| compound | symmetry | system | functional | formation energy per atom [eV atom⁻¹] | expt. |
|---|---|---|---|---|---|
| BaBiSn2 | R-3m, rhombohedral | - | r2SCAN+rVV10 | -0.56 | - |
| Cs8HN21O | Pmm2, orthorhombic | - | DFT-r2SCAN | -0.29 | - |
| MnSe16TaW6 | Amm2, orthorhombic | - | DFT-r2SCAN | -0.62 | - |
| ordered GaSb0.5As0.5 | Pna21, orthorhombic | - | r2SCAN+rVV10 | -0.30 | - |
| HfIr3La4O14 | R-3m, rhombohedral | - | DFT-r2SCAN | -2.60 | - |
| GaMo6N2Ni3 | C2, monoclinic | - | DFT-r2SCAN | -0.29 | - |
| IrPt3V2W2 | I-4m2, tetragonal | - | DFT-r2SCAN | -0.43 | - |
| MoNiO4 | Cmcm, orthorhombic | - | r2SCAN+U+rVV10 | -1.71 | MoNiO4 (C2/m): formation enthalpy = -251.3 kcal/mol (298 K) |
| K2S8Sc4Sn | C2/m, monoclinic | - | r2SCAN+rVV10 | -1.88 | - |
| Cu3Li | P63/mmc, hexagonal | - | DFT-PBEsol | -0.01 | - |
| CsN8Sc3Zr4 | P3m1, trigonal | - | DFT-r2SCAN | -1.83 | - |
| Li2S3SnZn | R3m, rhombohedral | - | DFT-r2SCAN | -0.98 | - |
| SO2 | Aea2 | - | r2SCAN+rVV10 | -1.07 | - |
| CaO7Sn3 | P-1, triclinic | - | DFT-r2SCAN | -2.08 | - |
| CuTe | Cm, monoclinic | NM calculation | DFT-r2SCAN | -0.09 | CuTe (Pmmn): formation enthalpy = -6 kcal/mol (298 K) |
| Mo3NTe3 | R-3 | - | DFT-r2SCAN | -0.14 | - |
| O3SbSc | P-31c, trigonal | - | DFT-r2SCAN | -2.60 | - |
| AlAsLi | P-3m1, trigonal | - | DFT-r2SCAN | -0.60 | - |
| Ag2O6PV | C2/m, monoclinic | - | DFT-HSE06 | -1.72 | - |
| lithium niobite (LiNbO2) | - | - | DFT-r2SCAN | -2.61 | - |
| LaV3O9 | Pna21 | - | DFT-PBEsol | -2.57 | - |
| rhombohedral BaTiO3 | R3m | - | DFT-HSE06 | -3.23 | BaTiO3 (P4mm): formation enthalpy = -1659.8 kJ/mol (298 K) |
| CsLaTe4 | P4/nbm | - | r2SCAN+rVV10 | -1.22 | - |
| MgHfGe3O9 | R-3 | - | DFT-r2SCAN | -2.42 | - |